Computed values

We ran r²SCAN on the (10-12) surface of CdZnSeS (space group P3m1) (ending in half a plane of Cd over Se, from the bulk band edges) and found that its ionization energy is 5.9 eV.

When the (112) surface of Cu4HfTe4 (space group I-42m) (ending in Cu over 2 Cu, Cu and 3 Te, from the bulk band edges) is calculated with r2SCAN+rVV10, the ionization energy is 5.0 eV.

We ran r2SCAN+rVV10 on the (130) surface plane of orthorhombic BaYAgSe$_3$ (barium yttrium silver selenide) (space group Cmcm, orthorhombic) (Ag-terminated, with BaSe beneath, from the bulk band edges) and found that its ionization energy is 4.4 eV.

We ran r2SCAN+rVV10 on the (100) monoclinic SrSe$_2$F$_{10}$ surface (space group C2/c, monoclinic) (F-terminated, with F and Se beneath, from the bulk band edges) and found that its ionization energy is 8.4 eV.